| formula | symmetry | case | method | remark | result |
|---|---|---|---|---|---|
| interstitial Na in amorphous Zr2Al2O7 | - | net charge +1, Fermi energy at midgap, cell average over ground-state sites | r²SCAN | not checked against measurements; a learned potential made the glass | heat of solution relative to bulk Na -1.38 eV; E_sol vs. isolated Na atom -2.46 eV |
| monoclinic HfO2 | P21/c | vacancy on the O sublattice, charge -1, spin 1/2, on the O site with 4 Hf at a mean 2.20 Å, about C1 symmetry, nucleus: O with 3 Hf at 2.04 to 2.12 Å, 5.14 Å from the atom with the most spin | HSE06 | - | site-projected net spin of p character (PAW sphere) 0.002 electrons |
| gas-phase reaction Ti(nPr)(OMe)3 → TiH(OMe)3 + propene | - | - | r2SCAN-D4//PBE0-D3(BJ) | not checked against measurements | molar enthalpy of reaction, Δ_rH_m, at 298 K 119.6 kJ mol⁻¹ |
| OH adlayer on the Al-terminated Al3Ti(110) surface | - | simulation cell of 1.4 nm² in the surface plane | r2SCAN+rVV10//rev-vdW-DF2 | not checked against measurements | average formation energy per adsorbate with respect to H2O and H2 gases, 0.7 adsorbates/nm² -1.36 eV |
| hexagonal wurtzite GaN(0001) slab between the N-terminated (111) surfaces of two HfN electrodes shorted together | - | film: 8 cation layers, single domain, electrodes: cubic (B1) HfN strained to film, interfaces: abrupt | r2SCAN+rVV10 | not checked against measurements; an electrode reconstructed; a band edge is near the Fermi level in r2SCAN+rVV10, so carriers may spill into the film | ratio of the out-of-plane polarization in the middle of the film to that of the bulk 101 % |
| aqueous Si-O scission with HCl as the etching species (SiF3-OSiH3 cluster for SiO2) | - | 1 M pre-complexed etchant, +3 explicit H2O, associative route | ωB97M-V/SMD//B3LYP-D4 | this method missed its lab check; the change with temperature is unreliable | overall free-energy barrier ΔG‡ (80 °C, largest climb from the reactants or any earlier minimum) 84.9 kJ mol⁻¹; log10(k_Eyring/s⁻¹) per bond at 80 °C with 1 mol/L pre-associated etchant 0.3 |
| subsurface Si interstitial in Al3Sc(111) (Al/Sc termination) | - | 1.1 Si/nm², most stable site at a depth of 2.15–4.3 Å | r2SCAN+rVV10 on rescaled rev-vdW-DF2 geometries | the same calculation in rev-vdW-DF2 missed its lab check on pure metals; a host atom moved far off its site; metastable, as a structure with a displaced host atom lies over 1 eV lower | absorption energy (Si taken from solid Si, negative if exothermic) 2.06 eV; relative energy vs. surface Si 2.47 eV |
| pristine m-WO3(001) | - | ordered monolayer of the carboxylic acid C13H26O2 (R-COOH → RCOO* + H*, R = dodecyl, H* on a surface anion) | r2SCAN+rVV10 on rev-vdW-DF2 geometries | this kind of calculation missed its lab check; at one density or more, protons moved, so the layer isn't quite the equation's product | optimal packing density in terms of energy per molecule, comparing 1.84 and 3.69 3.69 molecules/nm² |
| amorphous phase of In-Ga-Zn-O with 1:2:1 cation stoichiometry | - | O atom (of a hydroxyl; neighbours Ga at 1.89 Å (which has 4 O), Ga at 2.19 Å (5 O); H at 0.999 Å; 1.0 Å from the defect) at an O vacancy holding two H (charge +2; as one H on metal and a hydroxyl; the missing O was bonded to 1 In, 2 Ga and 1 Zn; nearest metals Ga at 1.7 Å, Ga at 2.2 Å, In at 2.4 Å, Zn at 2.5 Å and Zn at 3.6 Å) | HSE06 ΔSCF on r2SCAN geometries | a learned potential made the glass; without the cell's charged background, about 0.2 eV higher per unit of positive charge | O 1s BE shift vs. mean O BE of the defect-free film 0.85 eV |
| neodymium-doped wurtzite AlN (16.7% of cation sites) | - | zero pressure, one Al40Nd8N48 SQS | r²SCAN | not checked against measurements | unit-cell edge length a 3.242 Å; c-axis lattice constant 5.163 Å |
| gaseous Nb(OH)2 | - | name: dihydroxoniobium | B2GP-PLYP-D3(BJ)//ωB97X-D3(BJ) | the doublet is spin-contaminated, so the true gap may differ much | electronic energy of the doublet relative to the quartet 0.53 eV |
| amorphous In-Zn oxide (In:Zn = 1:3) | - | Zn atom (neighbours O at 1.95, 1.96, 2.04 and 2.25 Å; nearest metal Zn at 2.64 Å; 1.75 Å from the defect) at an O vacancy (charge +1; the missing O was bonded to 2 In and 1 Zn; nearest metals Zn at 1.8 Å, In at 2.2 Å, In at 2.3 Å, Zn at 3.2 Å and Zn at 3.3 Å) | HSE06 on r2SCAN geometries | a learned potential made the glass; it may ionize in a larger cell; this form is never the stable one in HSE06 | s-orbital spin population in the atom's PAW sphere 0.004 electrons; spin-up minus spin-down p occupancy of the atom's PAW sphere 0.008 electrons; l = 2 spin population in the atom's PAW augmentation sphere 0.011 electrons |
| the gas-phase dissociative electron attachment e⁻ + BHI → BI⁻ + H | - | - | PBE0-D3(BJ)//ωB97X-D3(BJ) | not checked against measurements | thermochemical threshold at 0 K 2.33 eV |
| InGaZnO4 | P2/m | vacancy–Hf defect pair (V_In–Hf_In), Ga and Zn ordered in rows, charge -1, spin 1/2, on the In site with 6 O at a mean 2.19 Å and the In site with 6 O at a mean 2.19 Å, about C1 symmetry, nucleus: In with 6 O at 2.13 to 2.21 Å, 5.06 Å from the atom with the most spin | DD-PBE0 on HSE06 geometries | - | net spin within the atom's Voronoi cell 0.000 electrons |
| gas-phase formation of W(SiH3)Cl4 and HCl from WCl5 and SiH4 by silylation | - | - | ωB97X-D3(BJ) | - | ΔS_rxn at 298 K and 1 bar 21.3 J/(mol K); zero-point vibrational energy contribution to the heat of reaction -1.3 kJ mol⁻¹ |
| polar orthorhombic (Pca21) Hf0.5Zr0.5O2 with La on 6.25% of the cation sites, Ge on 3.12% of the cation sites and compensating vacancies on 1.56% of the O sites | - | stress-free, one quasi-random Zr15Hf14La2GeO63 cell | LDA | not checked against measurements | bulk modulus (Voigt–Reuss–Hill average) 215 GPa; isotropic aggregate shear modulus, (G_V + G_R)/2 95 GPa |
| a-Al2O3 with an OH site density of 7.2 sites/nm² | - | reaction [CHO2]* + Mo(CO)6 → [CHO2]Mo(CO)5* + CO at a full inhibitor layer of HCOOH (bound by HCOOH + OH* → CHO2* + H2O; 4.5 per nm²), 1.11 nm² periodic slab, gas held at 10 Pa | transition-state theory on rev-vdW-DF2//r2SCAN+rVV10 | not checked against measurements; one patch of a glass that a learned potential made; the slab has a lower form; with estimated vibrations | log10 of the net rate per site in s⁻¹ at 150 °C, for this reaction in the absence of competing ones -10.8; log10 of the net rate per site in s⁻¹ at 250 °C, for this reaction in the absence of competing ones -8.7; log10 of the net rate per site in s⁻¹ at 350 °C, for this reaction in the absence of competing ones -7.2 |
| gas-phase dissociative ionization e⁻ + MoCpH2 → MoH2 + Cp⁺ + 2 e⁻ | - | - | r2SCAN-D4//ωB97X-D3(BJ) | not checked against measurements | thermochemical threshold at 0 K 11.42 eV |
| (0001)-oriented α-quartz (SiO2) with 9.7 × 10¹⁴ geminal surface hydroxyls per cm² | - | etch step (*O)SiF3 + COF2(g) → *OCOF + SiF4(g) (COF2 breaking the last Si-O back bond; once the site has reacted with 1 HF), periodic slab with a lateral area of 1.44 nm² | r2SCAN+rVV10 | - | product O-C bond length (new bond) 1.30 Å |
| tetragonal (P42/nmc) HfO2 co-doped with 3.12 at.% Si and 3.12 at.% Sn (cation basis) | - | zero pressure, one Hf30SiSnO64 SQS | r²SCAN | not checked against measurements; the tetragonal cell is distorted, and is tetragonal only on average | average high-frequency dielectric constant ε_∞ 4.64 |
| one Cr atom on free-standing pristine monolayer 1H-MoTe2 | - | - | r2SCAN+rVV10 | this method missed its lab check; the top is a crossing of two electronic states | transition-state energy for penetration relative to the free atom 0.38 eV; E_TS for penetration vs. bulk Cr 4.13 eV |
| splitting of adsorbed SiF into fluorine and silicon adatoms on the nickel-terminated (100) face of delta-phase Ni2Si (axes chosen so that b < a < c) | - | - | harmonic transition-state theory on r2SCAN+rVV10//rev-vdW-DF2 | the same calculation in rev-vdW-DF2 missed its lab check on barriers | log10 of the forward rate coefficient in s⁻¹ at 200 °C 2.1; log10 of the forward rate coefficient in s⁻¹ at 300 °C 3.9; log10 of the forward rate coefficient in s⁻¹ at 400 °C 5.2 |
| Ir(CH2CHCH2)* dissociation to Ir(CH2CCH2)* + H* at the (111) surface of iridium | - | - | harmonic transition-state theory on rev-vdW-DF2 | this method missed its lab check on barriers | log10 of the forward rate coefficient in s⁻¹ at 200 °C 3.1; log10 of the forward rate coefficient in s⁻¹ at 300 °C 4.7; log10 of the forward rate coefficient in s⁻¹ at 400 °C 5.8; log10 of the reverse rate coefficient in s⁻¹ per surface site at 300 °C, for unit coverages of the reacting species 7.4 |
| the gas-phase dissociation GeMeCl2 → GeCl2 + CH3 | - | - | r2SCAN-D4//ωB97X-D3(BJ) | not checked against measurements | BDE at 0 K 1.24 eV |